LiHSe in Cc | HSE06 | theoretical max. energy gap near EF 3.814 eV | theoretical HOMO-LUMO gap 3.814 eV
WTi2O6 (tungsten titanium oxide), slab model of the (10-10) surface, about 13 Å thick (on the ordered crystal's own axes), with V for the outermost Ti | LDA+U (remark: doubtful) | work function 3.51 eV